| Crystal | Case | Method | Remark | Result |
|---|---|---|---|---|
| aqueous cleavage of the Si-B bond of SiH2(OH)-BH3⁻ (a cluster model of boron-doped silicon) by HF | 3 additional explicit water molecules, 1 M etchant, direct pathway without adduct formation | ωB97M-V/SMD//B3LYP-D4 | this method missed its lab check; no saddle was found, so a constrained structure stands in for it | electronic energy of the second transition state relative to the separated reactants (Si-F forms and Si-B breaks) -10.2 kJ/mol |
| aqueous oxidation of the Si-C bond of Si(OSiH3)3-CH3 (a cluster model of a low-k organosilicate) by HO2⁻ | stepwise oxidation mechanism, 3 additional explicit waters, etchant concentration 1 mol/L | ωB97M-V/SMD//B3LYP-D4 | this method missed its lab check; probably too high, as this functional overestimates saddles with a long O-O bond | electronic energy of the second transition state relative to the separated reactants (C-O forms, Si-C breaks and O-O breaks) 59.0 kJ/mol |
| Ge(GeH3)2F-H + HO2⁻ reaction (aqueous Ge–H oxidation, Ge cluster model) | stepwise oxidation mechanism, 3 additional explicit waters, etchant concentration 1 mol/L | ωB97M-V/SMD//B3LYP-D4 | this method missed its lab check; probably too high, as this functional overestimates saddles with a long O-O bond | electronic energy of the second transition state relative to the separated reactants (H-O forms, Ge-H breaks, O-O breaks and H transfer) 54.4 kJ/mol |
| the aqueous cleavage of the Hf-N bond of Hf(OH)3-NHHf(OH)3 (a cluster model of the oxidised surface of a nitride of Hf) by HF with H3O⁺ | 3 further explicit waters, etchant at 1 mol/L, its parts already together, a path on which the metal first binds the new group | ωB97M-V/SMD//B3LYP-D4 | this method missed its lab check; no saddle was found, so a constrained structure stands in for it; includes the metal's uptake of water; the metal may hold too few waters; forms with a further bridge, which can be much lower, were left out | ΔE_elec of the Hf–N bond-breaking transition state TS2 vs. separated reactants -264.1 kJ/mol |
| cleavage of the Si–Br bond in Si(SiH3)3–Br (a cluster model of halogen-etched silicon) by H3PO4 in aqueous solution | 3 additional explicit water molecules, 1 M etchant, associative mechanism | ωB97M-V/SMD//B3LYP-D4 | this method missed its lab check; no saddle was found, so a constrained structure stands in for it | ΔE_elec of the Si–Br bond-breaking transition state TS2 vs. separated reactants -7.9 kJ/mol |
| SiF3-CH3 + H2SO5 reaction in water (Si–C bond oxidation, low-k OSG cluster model) | +3 explicit H2O, [preassociated etchant] = 1 M, stepwise oxidation | ωB97M-V/SMD//B3LYP-D4 | this method missed its lab check; probably too high, as this functional overestimates saddles with a long O-O bond | electronic energy of the second transition state relative to the separated reactants (C-O forms, Si-C breaks, O-O breaks and H transfer) 102.0 kJ/mol |
| Si-C bond breaking in the Si(OH)3-C(SiH3)3 model cluster for SiC or SiCO (etchant: HF, solvent: water) | 3 additional explicit water molecules, 1 M etchant, associative mechanism | ωB97M-V/SMD//B3LYP-D4 | this method missed its lab check; no saddle was found, so a constrained structure stands in for it | ΔE_elec of the Si–C bond-breaking transition state TS2 vs. separated reactants 57.3 kJ/mol |
| the aqueous oxidation of the Si-H bond of Si(GeH3)3-H (a cluster model of SiGe) by HO2⁻ | 3 further explicit waters, etchant at 1 mol/L, multistep oxidation | ωB97M-V/SMD//B3LYP-D4 | this method missed its lab check; probably too high, as this functional overestimates saddles with a long O-O bond | electronic energy of the second transition state relative to the separated reactants (H-O forms, Si-H breaks and O-O breaks) 42.6 kJ/mol |
| Zr–N bond breaking by HF(aq) aided by H3O⁺(aq) at an oxidized zirconium nitride surface (cluster model: Zr(OH)3-NHZr(OH)3) | via initial addition of the incoming ligand to the metal, 1 M etchant as a preformed complex, 3 added explicit waters | ωB97M-V/SMD//B3LYP-D4 | this method missed its lab check; no saddle was found, so a constrained structure stands in for it; includes the metal's uptake of water; the metal may hold too few waters; forms with a further bridge, which can be much lower, were left out | ΔE_elec of the Zr–N bond-breaking transition state TS2 vs. separated reactants -238.6 kJ/mol |
| cleavage of the Si–Cl bond in Si(SiH3)3–Cl (a cluster model of halogen-etched silicon) by HF in aqueous solution | 3 additional explicit water molecules, 1 M etchant, associative mechanism | ωB97M-V/SMD//B3LYP-D4 | this method missed its lab check; no saddle was found, so a constrained structure stands in for it | ΔE_elec of the Si–Cl bond-breaking transition state TS2 vs. separated reactants 8.3 kJ/mol |
| the aqueous cleavage of the Si-O bond of SiH2(SiH3)-OH (a cluster model of silicon) by H3PO4 | 3 further explicit waters, etchant at 1 mol/L, associative path | ωB97M-V/SMD//B3LYP-D4 | this method missed its lab check; no saddle was found, so a constrained structure stands in for it | ΔE_elec of the Si–O bond-breaking transition state TS2 vs. separated reactants -15.7 kJ/mol |
| aqueous oxidation of the Ge-Ge bond of Ge(GeH3)(OH)2-GeH3 (a cluster model of germanium) by peracetic acid with HF | +3 explicit H2O, [preassociated etchant] = 1 M, stepwise oxidation | ωB97M-V/SMD//B3LYP-D4 | this method missed its lab check; probably too high, as this functional overestimates saddles with a long O-O bond | electronic energy of the second transition state relative to the separated reactants (2 Ge-O bonds form, Ge-Ge breaks and O-O breaks) 36.7 kJ/mol |
| aqueous oxidation of the Si-H bond of Si(AsH2)(SiH3)(OH)-H (a cluster model of silicon with arsenic) by HO2⁻ | stepwise oxidation mechanism, 3 additional explicit waters, etchant concentration 1 mol/L | ωB97M-V/SMD//B3LYP-D4 | this method missed its lab check; probably too high, as this functional overestimates saddles with a long O-O bond | electronic energy of the second transition state relative to the separated reactants (H-O forms, Si-H breaks and O-O breaks) 5.3 kJ/mol |
| Si(GeH3)(SiH3)2-H + HO2⁻ reaction (Si-H oxidation in water, cluster model of SiGe) | stepwise oxidation mechanism, 3 additional explicit waters, etchant concentration 1 mol/L | ωB97M-V/SMD//B3LYP-D4 | this method missed its lab check; probably too high, as this functional overestimates saddles with a long O-O bond | electronic energy of the second transition state relative to the separated reactants (H-O forms, Si-H breaks and O-O breaks) 45.3 kJ/mol |
| reaction in which H3PO4 cleaves the Hf–N bond of Hf(OH)3-NHHf(OH)3, a model fragment of an oxidised hafnium nitride surface, in an aqueous medium | 3 additional explicit water molecules, 1 M etchant, pathway in which the metal first binds the incoming group | ωB97M-V/SMD//B3LYP-D4 | this method missed its lab check; no saddle was found, so a constrained structure stands in for it; includes the metal's uptake of water; the metal may hold too few waters; forms with a further bridge, which can be much lower, were left out | ΔE_elec of the Hf–N bond-breaking transition state TS2 vs. separated reactants -226.2 kJ/mol |
| OH⁻-induced splitting of Si(GeH3)3-GeH3 (SiGe model cluster) at its Si–Ge bond under aqueous conditions | 3 additional explicit water molecules, 1 M etchant, associative mechanism | ωB97M-V/SMD//B3LYP-D4 | this method missed its lab check; no saddle was found, so a constrained structure stands in for it | ΔE_elec of the Si–Ge bond-breaking transition state TS2 vs. separated reactants -6.6 kJ/mol |
| aqueous oxidation of the Si-Si bond of SiF-Si at a corner of a ten-atom cage cut from silicon and capped with H, as on a (111) face (a cluster model of silicon) by HO2⁻ | stepwise oxidation mechanism, 3 additional explicit waters, etchant concentration 1 mol/L | ωB97M-V/SMD//B3LYP-D4 | this method missed its lab check; no saddle was found, so a constrained structure stands in for it | ΔEel(TS2, Si–Si cleavage) vs. separated reactants -55.3 kJ/mol |
| OH⁻-induced splitting of Ge(GeH3)(SiH3)(OH)-SiH3 (SiGe model cluster) at its Ge–Si bond under aqueous conditions | 3 additional explicit water molecules, 1 M etchant, associative mechanism | ωB97M-V/SMD//B3LYP-D4 | this method missed its lab check; no saddle was found, so a constrained structure stands in for it | ΔE_elec of the Ge–Si bond-breaking transition state TS2 vs. separated reactants 19.9 kJ/mol |
| the aqueous oxidation of the Ge-Si bond of GeH(SiH3)F-SiH3 (a cluster model of SiGe) by H2O2 | 3 further explicit waters, etchant at 1 mol/L, multistep oxidation | ωB97M-V/SMD//B3LYP-D4 | this method missed its lab check; no saddle was found, so a constrained structure stands in for it | ΔE_elec of the Ge–Si bond-breaking transition state TS2 vs. separated reactants 39.2 kJ/mol |
| cleavage of the Si–Si bond in the Si cluster model Si(SiH3)2(OH)-SiH3 by aqueous HF2⁻ | 4 additional explicit water molecules, 1 M etchant, associative mechanism | ωB97M-V/SMD//B3LYP-D4 | this method missed its lab check; no saddle was found, so a constrained structure stands in for it | ΔEel(TS2, Si–Si cleavage) vs. separated reactants 9.2 kJ/mol |
| aqueous-phase scission of the silicon–germanium bond in Si(GeH3)(OH)2-GeH3 (a molecular model for SiGe) by NH3 | 3 additional explicit water molecules, 1 M etchant, associative mechanism | ωB97M-V/SMD//B3LYP-D4 | this method missed its lab check; the vibrations don't confirm a saddle | ΔE_elec of the Si–Ge bond-breaking transition state TS2 vs. separated reactants -2.7 kJ/mol |
| hydrolytic cleavage of the germanium–oxygen bond of the SiGe model compound GeH2(SiH3)-OH by H3O⁺ in aqueous acid | 3 additional explicit water molecules, 1 M etchant, associative mechanism | ωB97M-V/SMD//B3LYP-D4 | this method missed its lab check; no saddle was found, so a constrained structure stands in for it | ΔE_elec of the Ge–O bond-breaking transition state TS2 vs. separated reactants -26.9 kJ/mol |
| Si(SiH3)(SnH3)(OH)-H + HO2⁻ reaction (Si-H oxidation in water, cluster model of SiGeSn) | stepwise oxidation mechanism, 3 additional explicit waters, etchant concentration 1 mol/L | ωB97M-V/SMD//B3LYP-D4 | this method missed its lab check; probably too high, as this functional overestimates saddles with a long O-O bond | electronic energy of the second transition state relative to the separated reactants (H-O forms, Si-H breaks, O-O breaks and 2 H transfers) 3.0 kJ/mol |
| the aqueous oxidation of the Si-C bond of Si(OSiH3)3-CH3 (a cluster model of a low-k organosilicate) by H2SO5 | 3 further explicit waters, etchant at 1 mol/L, its parts already together, multistep oxidation | ωB97M-V/SMD//B3LYP-D4 | this method missed its lab check; probably too high, as this functional overestimates saddles with a long O-O bond | electronic energy of the second transition state relative to the separated reactants (C-O forms, Si-C breaks, O-O breaks and H transfer) 108.2 kJ/mol |